DFT results

optB88-vdW predicts that rhombohedral HfNbC [R3m] (remark: doubtful: it includes the strain energy of another functional's geometry) has a ΔH_f of -0.6 eV atom⁻¹.